Calculated properties

PBEsol+DMFT predicts that Fe6CoPt2Mn in P4mm, #99 has a largest long-lived d-shell local moment in the paramagnetic state of 2.626 μB and a largest equal-time local magnetic moment of any d shell of 2.841 μB.
DFT-PBEsol predicts that Cs2HfBr5I in I4mm (+2% biaxial strain in the (110) plane) has a hole effective mass m_h* harmonically averaged over directions of 0.853 mₑ, a strain energy E_s of 1.261 meV per atom and a half-trace of the in-plane stress tensor (compression negative) of 0.287 GPa.
DFT-HSE06 predicts that ThRhAs in F-43m, #216 has a calculated E_gap of 1.24 eV.
PBEsol+SOC predicts that MnIn2Al6 in P-62c, #190 has a total magnetic moment per atom of 0.33 μB/atom.